PBE+D3(BJ) run on WSSe (space group Cm), +1.6% biaxial strain in the (100) plane, other dimensions held (remark: doubtful) finished: electron effective mass = 0.51 mₑ